DFT results

crystal; symmetry; case; method; remark; result
Ca2WN3; No. 2; -; r²SCAN; -; "Ca rms displacement from equilibrium along a, ⟨u_a²⟩^(1/2), at 298 K 0.101 Å; rms vibrational amplitude of Ca in the b direction at 298 K 0.084 Å; r.m.s. amplitude of thermal vibration of Ca along the c-axis at T = 298 K 0.093 Å; W rms displacement from equilibrium along a, ⟨u_a²⟩^(1/2), at 298 K 0.072 Å; rms vibrational amplitude of W in the b direction at 298 K 0.063 Å; r.m.s. amplitude of thermal vibration of W along the c-axis at T = 298 K 0.071 Å"
Ru4Si3; No. 62; -; r²SCAN; -; "average vibrational frequency of the ruthenium atoms 190 cm⁻¹; average vibrational frequency of the silicon atoms 302 cm⁻¹"
AgCuIn2S4; No. 82; free holes; r2SCAN + spin-orbit coupling; The undoped crystal's own electrons and holes change the coefficient by 10 μV/K or more up to 10¹⁹ per cm³ at 600 K and up to 10¹⁹ at 900 K, and the second set's often at heavier doping and lower temperature too. Those values, of which some even have their sign reversed, hang on the gap, and on giving electrons and holes the same relaxation time. r2SCAN usually makes a gap too narrow. HSE06 gives these bands a gap of 1.26 eV; "thermoelectric power at 300 K and a carrier density of 1e+18 cm⁻³ 559 μV K⁻¹; thermoelectric power at 300 K and a carrier density of 1e+19 cm⁻³ 366 μV K⁻¹; thermoelectric power at 300 K and a carrier density of 1e+20 cm⁻³ 204 μV K⁻¹; thermoelectric power at 300 K and a carrier density of 1e+21 cm⁻³ 86 μV K⁻¹"
Lu3(SeO3)4F; No. 173; at 600 K; r²SCAN; -; "phonon thermal conductivity 0.81 W/(m K); phonon thermal conductivity of the isotopically pure crystal 0.81 W/(m K); lattice contribution to the thermal conductivity with 100 nm grains 0.78 W/(m K); lattice heat diffusivity 0.32 mm²/s; heat capacity at constant volume (C_v) 2.55 MJ/(m³ K); specific-heat-weighted anharmonic phonon linewidth in percent of frequency 7.1"
Na2MgCl4; Pbam; at 300 K; r²SCAN; -; "a-axis lattice thermal conductivity of a single 100 nm grain 0.93 W/(m K); b-axis κ_ph within one 100 nm crystallite 0.88 W/(m K); intragranular κ_lat along the c axis (grain size 100 nm) 1.9 W/(m K)"
wurtzite ZnTe; No. 186; electron carriers; r2SCAN + spin-orbit coupling; -; "thermoelectric power at 900 K and a carrier density of 1e+18 cm⁻³ -535 μV K⁻¹; thermoelectric power at 900 K and a carrier density of 1e+19 cm⁻³ -352 μV K⁻¹; thermoelectric power at 900 K and a carrier density of 1e+20 cm⁻³ -223 μV K⁻¹; thermoelectric power at 900 K and a carrier density of 1e+21 cm⁻³ -132 μV K⁻¹"
MnPS3; No. 148; -; r2SCAN+rVV10; -; "frequency of the highest phonon mode 602 cm⁻¹; ω_LO,max at Γ 598 cm⁻¹; DOS-weighted average phonon frequency ω_av 259 cm⁻¹; first-moment Debye temperature 497 K; largest phonon band gap 113 cm⁻¹; ZPE 48.2 meV per atom"
Cu2(PO4)F; No. 15; -; r²SCAN; -; magnetic moment per atom 0.00 μB per atom